Computed values

hybrid DFT (HSE06) gives ZnTi3N (Pm-3m) a theoretical band gap of 0.0 eV.
DD-RSH-CAM gives MgLiBN2 (I-4m2) a theoretical band gap of 5.4 eV.
AK13 gives MgCdZnTe2Se (C2) a theoretical band gap of 2.5 eV.
DFT (r2SCAN) gives TaIn (P213) a theoretical band gap of 0.0 eV.
hybrid DFT (HSE06) gives ordered Ge0.4Sn0.6 (R3m) (+4.5% biaxial strain in the (0001) plane) a theoretical band gap of 0.0 eV.
hybrid DFT (HSE06) predicts that YSr2SbO6 (C2/m) has a theoretical band gap of 5.8 eV.
HSE06+D3(BJ) gives Zn6Te5S (Cm) (+2% biaxial strain in the (001) plane, other dimensions held) a theoretical band gap of 1.3 eV.
vdW-DF2 predicts that Be3HgS3Se (R3m) (+1% uniaxial strain along [11-20]) has a theoretical band gap of 0.8 eV.